Calculated properties

Crystal & Space group & System & Theory & Result \\
\hline
ordered Mg$_{0.5}$Zn$_{0.5}$Cl$_{2}$ & P-4m2 & under uniaxial strain of -1% in the [110] direction & r2SCAN+D3(BJ) & a 3.751 Å; c 10.45 Å; density 2.614 g/cc; nearest-neighbor distance averaged over all atoms 2.306 Å; shortest bond length from Zn to its first coordination sphere 2.283 Å; maximum first-shell bond length around zinc 2.283 Å \\
Sn$_{5}$Ge & Cm & +3.6% (010) biaxial strain & PBEsol & a 24.32 Å; unit-cell parameter b 4.701 Å; c 7.682 Å; density 5.420 g/cc; nearest-neighbor distance averaged over all atoms 2.761 Å; shortest bond length from Ge to its first coordination sphere 2.688 Å \\
ordered CoGe$_{0.4}$Si$_{0.6}$ & P4/mmm & P = 8 GPa & PBEsol & a 2.718 Å; c 14.42 Å; density 8.168 g/cc; nearest-neighbor distance averaged over all atoms 2.373 Å; shortest bond length from Co to its first coordination sphere 2.323 Å; maximum first-shell bond length around cobalt 2.718 Å \\
Ca2ZnGe3H2 & Pm & +1.6% biaxial strain in the (100) plane & PBE & a 4.722 Å; unit-cell parameter b 4.229 Å; c 7.311 Å; density 4.157 g/cc; nearest-neighbor distance averaged over all atoms 2.088 Å; shortest bond length from Zn to its first coordination sphere 1.752 Å \\